Simulation summary

Ti3Sb on CdZnTe2(110) was studied in r²SCAN with HSE06 band edges (remark: this method failed its lab check), where its Schottky barrier height for electrons equals 0.65 eV and its Schottky barrier height for holes equals 0.83 eV.
Within r²SCAN with HSE06 band edges, a Zr5Ge3/silicon(110) Schottky junction is found to have a Schottky barrier height for electrons of 0.16 eV and a Schottky barrier height for holes of 0.96 eV.
Within r²SCAN+rVV10 with HSE06 band edges, the Gd2BiO2(101)/AlGaN2(100) [wurtzite (11-20)] interface (remark: this method failed a lab check: a barrier's change between two metals on one substrate; 4f levels left out) is found to have a Schottky barrier height for electrons of 1.21 eV and a Schottky barrier height for holes of 3.18 eV.
Within r²SCAN with HSE06 band edges, Sr on α-Ga2O3(0001) (remark: this method failed its lab check) is found to have a Schottky barrier height for electrons of -0.17 eV and a Schottky barrier height for holes of 4.80 eV.
Within r²SCAN with HSE06 band edges, Ag3Sb on Si(111) (remark: this method failed its lab check) is found to have a Schottky barrier height for electrons of 0.65 eV and a Schottky barrier height for holes of 0.47 eV.
CuZn on α-Ga2O3(0001) was studied in r²SCAN with HSE06 band edges (remark: this method failed its lab check), where its Schottky barrier height for electrons equals 0.96 eV and its Schottky barrier height for holes equals 3.67 eV.
Within r²SCAN with HSE06 band edges, a Ca5Ag3/germanium(001) Schottky junction (remark: this method failed its lab check) is found to have a Schottky barrier height for electrons of 0.20 eV and a Schottky barrier height for holes of 0.45 eV.
the dysprosium(10-10)/trigonal lanthanum oxide (01-11) interface was studied in r²SCAN+rVV10 with HSE06 band edges (remark: this method failed a lab check: a barrier's change between two metals on one substrate; 4f levels left out), where its Schottky barrier height for electrons equals 0.97 eV and its Schottky barrier height for holes equals 4.31 eV.
the LiPb(10-11)/magnesium fluoride (100) interface was studied in r²SCAN+rVV10 with HSE06 band edges (remark: this method failed a lab check: a barrier's change between two metals on one substrate), where its Schottky barrier height for electrons equals 1.15 eV and its Schottky barrier height for holes equals 8.49 eV.
Within r²SCAN, S in place of Si at the interface of NiSi2(001) on Si(001) (1.69×10¹⁴ per cm²) (remark: a lone dopant may differ; an idealized interface; this method failed its lab check) is found to have a ΦBn of 0.21 eV and a p-type Schottky barrier height of 0.57 eV.
Within r²SCAN+rVV10 with HSE06 band edges, P63/mmc Ta4AlC3(0001) on Pna21 CdP2(100) (remark: this method failed a lab check: a barrier's change between two metals on one substrate) is found to have a Schottky barrier height for electrons of 0.84 eV and a Schottky barrier height for holes of 1.28 eV.
Within r²SCAN with HSE06 band edges, a VNi3/H-terminated diamond(111) Schottky junction (remark: this method failed its lab check) is found to have a Schottky barrier height for electrons of 4.61 eV and a Schottky barrier height for holes of 0.69 eV.
an Y3Si5/silicon(110) Schottky junction, with C segregation was studied in r²SCAN with HSE06 band edges (remark: this method failed its lab check), where its Schottky barrier height for electrons equals 0.38 eV and its Schottky barrier height for holes equals 0.74 eV.
Within r²SCAN+rVV10 with HSE06 band edges, the YMg(100)/lithium bromide (100) interface (remark: this method failed a lab check: a barrier's change between two metals on one substrate) is found to have a Schottky barrier height for electrons of 1.72 eV and a Schottky barrier height for holes of 4.41 eV.
Within r²SCAN+rVV10 with HSE06 band edges, the TaRu(101)/zirconium silicate (110) interface (remark: this method failed a lab check: a barrier's change between two metals on one substrate) is found to have a Schottky barrier height for electrons of 1.47 eV and a Schottky barrier height for holes of 5.02 eV.
the Nb2AlC(0001)/silver zinc tin sulfide (001) interface was studied in r²SCAN+rVV10 with HSE06 band edges (remark: this method failed a lab check: a barrier's change between two metals on one substrate), where its Schottky barrier height for electrons equals 0.04 eV and its Schottky barrier height for holes equals 1.29 eV.
Within r²SCAN+rVV10 with HSE06 band edges, the LuMg(100)/tetragonal barium titanate (100) interface (remark: this method failed a lab check: a barrier's change between two metals on one substrate) is found to have a Schottky barrier height for electrons of 0.07 eV and a Schottky barrier height for holes of 3.21 eV.
a tantalum carbide/gallium nitride (0001) Schottky junction was studied in r²SCAN with HSE06 band edges (remark: this method failed its lab check), where its Schottky barrier height for electrons equals 1.07 eV and its Schottky barrier height for holes equals 2.08 eV.
a ScPd/zinc oxide (0001) Schottky junction was studied in r²SCAN with HSE06 band edges (remark: this method failed its lab check), where its Schottky barrier height for electrons equals -0.87 eV and its Schottky barrier height for holes equals 3.37 eV.
the tantalum nitride (10-10) (P-6m2)/LiC(101) interface was studied in r²SCAN+rVV10 with HSE06 band edges (remark: this method failed a lab check: a barrier's change between two metals on one substrate), where its Schottky barrier height for electrons equals 3.55 eV and its Schottky barrier height for holes equals 1.09 eV.
Within r²SCAN+rVV10 with HSE06 band edges, the praseodymium dihydride (111)/zirconium silicate (100) interface (remark: this method failed a lab check: a barrier's change between two metals on one substrate; 4f levels left out) is found to have a Schottky barrier height for electrons of 0.70 eV and a Schottky barrier height for holes of 5.79 eV.
Within r²SCAN+rVV10 with HSE06 band edges, the zinc(0001)/TiO2-terminated strontium titanate (001) (cubic perovskite type) interface is found to have a Schottky barrier height for electrons of 0.25 eV.
Within r²SCAN with HSE06 band edges, a BePd/silicon(001) Schottky junction (remark: this method failed its lab check) is found to have a Schottky barrier height for electrons of 0.58 eV and a Schottky barrier height for holes of 0.54 eV.
Pd(111) on Al2O3(01−12) (corundum structure) was studied in r²SCAN+rVV10 with HSE06 band edges, where its Schottky barrier height for electrons equals 4.61 eV.
Within r²SCAN+rVV10 with HSE06 band edges, P63/mmc PtSn(10-10) on R3m MoS2(0001) (remark: this method failed a lab check: a barrier's change between two metals on one substrate) is found to have a Schottky barrier height for electrons of 0.46 eV and a Schottky barrier height for holes of 0.95 eV.
ML tin disulfide on a titanium diselenide electrode was studied in r²SCAN+rVV10 with HSE06 band edges (remark: this method failed a lab check: a barrier's change between two contacts, against spectra), where its Schottky barrier height for electrons equals 0.519 eV and its Schottky barrier height for holes equals 1.944 eV.
the Si0.6Nb0.4O2.2/gallium nitride heterojunction was studied in r²SCAN with hybrid band edges (remark: a learned potential made the glass; this method failed a lab check: barrier for electrons), where its conduction band offset (CBO, Si0.6Nb0.4O2.2 minus GaN) equals 1.656 eV.
Within r²SCAN+rVV10 with HSE06 band edges, the tantalum disulfide (0001)/ceria(111) interface (remark: this method failed a lab check: a barrier's change between two metals on one substrate) is found to have a Schottky barrier height for electrons of 2.25 eV and a Schottky barrier height for holes of 1.23 eV.
Within r²SCAN with HSE06 band edges, RhGa on AlP(001) (remark: this method failed its lab check) is found to have a Schottky barrier height for electrons of 0.81 eV and a Schottky barrier height for holes of 1.45 eV.
Within r²SCAN+rVV10 with HSE06 band edges, the VIr3(111)/lithium peroxide (0001) interface (remark: this method failed a lab check: a barrier's change between two metals on one substrate) is found to have a Schottky barrier height for electrons of 3.28 eV and a Schottky barrier height for holes of 1.08 eV.
Within r²SCAN+rVV10 with HSE06 band edges, Fm-3m Au(111) on C2/m In2Ge2O7(010) (remark: this method failed a lab check: a barrier's change between two metals on one substrate) is found to have a Schottky barrier height for electrons of 1.01 eV and a Schottky barrier height for holes of 2.86 eV.
the ruthenium(10-11)/ScAl3N4(010) [wurtzite (11-20)] interface was studied in r²SCAN+rVV10 with HSE06 band edges (remark: this method failed a lab check: a barrier's change between two metals on one substrate), where its Schottky barrier height for electrons equals 2.47 eV and its Schottky barrier height for holes equals 2.57 eV.